Pt2Al3Si (Cmc21) by r2SCAN meta-GGA -> shear modulus G 37 GPa, Young's modulus (Y) 104 GPa
Mn2Ga5 (P4/mbm) by r2SCAN meta-GGA -> shear modulus G 60 GPa, Young's modulus (Y) 145 GPa
CuFe2O4 (Imma) by r²SCAN+U -> shear modulus G 65 GPa, Young's modulus (Y) 175 GPa; vs experimental value: CuFe2O4 (phase not stated): Young's modulus 150 GPa (298 K, approximate)
CaMn2Fe14O24 (Cm) by r²SCAN+U -> shear modulus G 69 GPa, Young's modulus (Y) 180 GPa
Y3Ni2Al3O12 (R-3) by r2SCAN meta-GGA -> shear modulus G 79 GPa, Young's modulus (Y) 206 GPa
D022 TaPt3 (I4/mmm) by r2SCAN meta-GGA -> shear modulus G 118 GPa, Young's modulus (Y) 312 GPa
NaFeS2 (I-42d) by r2SCAN meta-GGA -> shear modulus G 10 GPa, Young's modulus (Y) 27 GPa
WMnB (Pnma) by r2SCAN meta-GGA -> shear modulus G 203.6 GPa, Young's modulus (Y) 501 GPa
ZnGe2MoO8 (P2) by r2SCAN meta-GGA -> shear modulus G 75 GPa, Young's modulus (Y) 198 GPa
double perovskite La2MgSnO6 by r2SCAN meta-GGA -> shear modulus G 78 GPa, Young's modulus (Y) 198 GPa
Mn5Fe3C4 (Amm2) by r2SCAN meta-GGA -> shear modulus G 106 GPa, Young's modulus (Y) 239 GPa
Fe3In (Pm-3m) by r2SCAN meta-GGA -> shear modulus G 37 GPa, Young's modulus (Y) 101 GPa
Re2OsC (P63mc) by r2SCAN meta-GGA -> shear modulus G 268 GPa, Young's modulus (Y) 661 GPa
TiW2O6 (P42/mnm) by r²SCAN+U+rVV10 -> shear modulus G 77 GPa, Young's modulus (Y) 210 GPa
LaTh2Os2Ga2 (Immm) by r2SCAN meta-GGA -> shear modulus G 32.4 GPa, Young's modulus (Y) 87.9 GPa
RbFe3O5 (Fm-3) by r²SCAN+U -> shear modulus G 30 GPa, Young's modulus (Y) 76 GPa
thallium antimony sulfide (R-3m) by r²SCAN+rVV10 -> shear modulus G 26 GPa, Young's modulus (Y) 67 GPa
L12 Fe3Ge by DFT (PBEsol) -> shear modulus G 74 GPa, Young's modulus (Y) 198 GPa
AgMo2AsS3 (Pm) by r²SCAN+rVV10 -> shear modulus G 23 GPa, Young's modulus (Y) 60 GPa
SrCa2Fe6As6 (C2/m) by r2SCAN meta-GGA -> shear modulus G 27 GPa, Young's modulus (Y) 70 GPa
Na2CdTe2 (Ibam) by r²SCAN+rVV10 -> shear modulus G 9 GPa, Young's modulus (Y) 24 GPa
MgTa2O4 (Pnnm) by r2SCAN meta-GGA -> shear modulus G 131 GPa, Young's modulus (Y) 320 GPa
TmFePd6 (Fm-3m) by r2SCAN meta-GGA -> shear modulus G 59 GPa, Young's modulus (Y) 159 GPa
Pd9Pb (Cmmm) by r2SCAN meta-GGA -> shear modulus G 43 GPa, Young's modulus (Y) 118 GPa
W3GeSi5 (P-4m2) by r2SCAN meta-GGA -> shear modulus G 199.1 GPa, Young's modulus (Y) 462 GPa
L21 Co2TiSn by DFT (PBEsol) -> shear modulus G 85 GPa, Young's modulus (Y) 221 GPa
Li3Co2CrO6 (P-3m1) by r²SCAN+U -> shear modulus G 99 GPa, Young's modulus (Y) 245 GPa
LuFeC2 (Amm2) by DFT (PBEsol) -> shear modulus G 97 GPa, Young's modulus (Y) 248 GPa
LiFeGeO4 (C2221) by r²SCAN+U -> shear modulus G 25 GPa, Young's modulus (Y) 65 GPa
YGa(BO3)2 (C2) by r²SCAN+rVV10 -> shear modulus G 44 GPa, Young's modulus (Y) 116 GPa
MnNb12O11 (I4/mmm) by r2SCAN meta-GGA -> shear modulus G 120 GPa, Young's modulus (Y) 308 GPa
AlWO3 (R-3) by r2SCAN meta-GGA -> shear modulus G 168 GPa, Young's modulus (Y) 420 GPa